{"formula": "LuHgHf2N2", "sg": "P63/mmc", "xc": "DFT-r2SCAN", "net magnetic moment μ [μ_B/atom]": 0.00}
{"formula": "trigonal Ag2Ta6N5", "sg": "#164", "xc": "DFT (LDA)", "net magnetic moment μ [μ_B/atom]": 0.00}
{"formula": "tetragonal Sc3Ni5B2", "sg": "#127", "xc": "DFT-r2SCAN", "remark": "the magnetic order is undecided", "net magnetic moment μ [μ_B/atom]": 0.08}
{"formula": "orthorhombic LaPrSn6", "sg": "#38", "xc": "DFT-r2SCAN", "remark": "4f moments left out", "net magnetic moment μ [μ_B/atom]": 0.00}
{"formula": "MgCuGaSn3As6", "sg": "P21", "xc": "r2SCAN+rVV10", "net magnetic moment μ [μ_B/atom]": 0.00}
{"formula": "hexagonal Hg3AsS4Cl", "sg": "#186", "xc": "r2SCAN+rVV10", "net magnetic moment μ [μ_B/atom]": 0.00}
{"formula": "hexagonal Nd7Pt3", "sg": "#186", "xc": "DFT-r2SCAN", "remark": "4f moments left out", "net magnetic moment μ [μ_B/atom]": 0.00}
{"formula": "Sc2Pt2SnTe", "sg": "P-4m2", "xc": "r2SCAN+rVV10", "net magnetic moment μ [μ_B/atom]": 0.00}